## O vacancy with 2 added H atoms near the amorphous HfO2/amorphous Al2O3 interface, depth in a-Al2O3 = 0.1 Å, relative to interface 1
DFT-r2SCAN results
remark: one site in one model; one charge is only metastable; the passivant doesn't stay bonded at the defect; the defect moves or rebonds away from this site; a nearby site is lower; a lower state of another sort isn't counted; its depth differs with its charge; the same calculation in HSE06 missed its lab check
E(+4/+3) − E_V, with E_V of amorphous HfO2: 5.10 eV

## an O vacancy with added N near the interface of amorphous HfO2 on amorphous SiO2, 2.7 Å into the amorphous HfO2 from interface 1
DFT-HSE06 results
remark: one site in one model; the passivant doesn't stay bonded at the defect; the defect moves or rebonds away from this site; includes a wider rearrangement of the stack; this method missed its lab check
E(+5/+4) − E_V, with E_V of amorphous HfO2: 1.00 eV